Simulation summary

r²SCAN gives YScIrZn intermetallic [F-43m, No. 216] a formation energy from the elements of -0.7 eV per atom. r²SCAN predicts that Mn2Pd3Pt3 intermetallic [Pmmm, No. 47] has a ⟨V_Bader⟩(Mn) of 10.1 Å3, a ⟨V_Bader⟩(Pd) of 15.2 Å3 and a ⟨V_Bader⟩(Pt) of 17.7 Å3. r²SCAN predicts that silver tetrathioarsenate (Ag3AsS4) [I-42m, No. 121] has an abs(C_Q) for S of 33.9 MHz and a S NQR frequency ν_NQR (highest line) of 17.0 MHz. r²SCAN gives the yttrium magnesium sulfide Y6Mg23S [Fm-3m, No. 225] a number of electrons in occupied 4d states per Y atom of 2.6, an Y 4d-band center vs. E_F (occupied states) of -1.36 eV, a number of electrons in occupied 3p states per S atom of 4.7 and a S 3p-band center vs. E_F (occupied states) of -5.08 eV. r²SCAN gives SrMgPt2Zn [I-4m2] an ω_p of 4.85 eV, a root-mean-square Fermi velocity of 7.33 ×10⁵ m/s, an interconnect figure of merit ρλ of 16.2 ×10⁻¹⁶ Ω m², a minimum unscreened plasma frequency of 4.38 eV, a highest plasma frequency ω_p in any direction of 5.66 eV and a figure of merit ρλ along the optimal transport axis of 12.1 ×10⁻¹⁶ Ω m². r2SCAN+U predicts that Hg-1201 (Ba2CuHgO4) [P4/mmm, No. 123] has an average net Bader charge per Ba atom of 1.55 e, an average net Bader charge per Cu atom of 1.09 e, an average net Bader charge per Hg atom of 0.67 e and an average net Bader charge per O atom of -1.22 e. r2SCAN+rVV10 shifted to the HSE06 gap predicts that ScSiSe3 [R-3, No. 148] has an ordinary index n_o at 589 nm (E ⊥ c) of 3.22 and a n_c(589 nm) of 2.75. r²SCAN gives the scandium zirconium ruthenium telluride Sc3Zr3RuTe2 [P-62m, No. 189] a shortest Zr–Ru bond length of 2.67 Å and a shortest Sc–Te bond length of 3.04 Å. r2SCAN with spin–orbit coupling gives C14H10N6O4Zn [Cc, No. 9] a spin splitting of the valence band of 0.00 meV and a CB spin splitting of 0.00 meV. r2SCAN+U predicts that Ag(VO)2(PO4)2 [P21/c] has an energy above hull (E_hull) of 0.0 meV/atom and a calculated density of 3.97 g cm⁻³. r²SCAN gives La4RuAg2 intermetallic [C2/m, No. 12] a rigidity modulus of 10.5 GPa, a modulus of elasticity of 28.8 GPa, a Poisson ratio of 0.36, a calculated density of 6.91 g cm⁻³, a K of 24.8 GPa and an elastic anisotropy index Aᵁ of 5.2. r²SCAN gives FePt9In2 intermetallic [P4/mmm, No. 123] a density of states at the Fermi level with spin-orbit coupling of 0.67 per eV per atom.